Computed values

When the aqueous cleavage of the W-N bond of WO2(OH)-NHWO2OH (a cluster model of the oxidised surface of a nitride of W) by H3PO4 (3 further explicit waters, etchant at 1 mol/L, a path on which the metal first binds the new group) is calculated with ωB97M-V/SMD//B3LYP-D4 (remark: this method missed its lab check; includes the metal's uptake of water; the metal may hold too few waters; forms with a further bridge, which can be much lower, were left out), the electronic energy of the pre-reaction complex with respect to the separated reactants is -132.2 kJ/mol, the E_elec rel. to isolated reactants (TS1, W-O formation/H transfer) is -106.1 kJ/mol, the ΔE_elec(separated reactants → IM1, bond unbroken, new metal-bound group other than H2O) is -166.6 kJ/mol, the TS2 electronic energy referenced to the free reactants (W-O bond-forming step) is -140.3 kJ/mol, the second-intermediate electronic energy (bond not yet cleaved, incoming non-water group coordinated to the metal, zero at infinitely separated reactants) is -156.6 kJ/mol and the ΔEel(separated reactants → product complex) is -208.0 kJ/mol. We ran RPBE on rescaled r2SCAN geometries on Al3Cu2 (space group #164) (remark: not checked against measurements) and found that its area-normalized bulk ballistic conductance G_bal/A along [1-100] at 300 K is 0.618 ×10¹⁵ S/m². We ran r2SCAN ΔSCF on HSE06 geometries on an Al atom (bonded to 3 N at 1.85 to 1.86 Å; 2.0 Å from the defect's centre; 3.5 Å into the Al0.25Ga0.75N from the interface at the N face (000-1) of GaN) at an N vacancy (charge +1; 4.1 Å into the Al0.25Ga0.75N from the interface at the N face (000-1) of GaN) in a stack of fully strained Al0.25Ga0.75N on (0001) GaN (remark: atoms' shifts narrowly missed their lab check; one small model of the interface; the alloy is an ordered stand-in; the frozen core made Al's shifts 12% off in test molecules) and found that its Al 2p chemical shift relative to the same atom in the absence of the defect is 0.73 eV. When Li_Mo in 2H-molybdenum(IV) selenide is calculated with hybrid DFT (HSE06), the max. stable charge state q is 0.00 e and the minimum stable charge state is -2 e.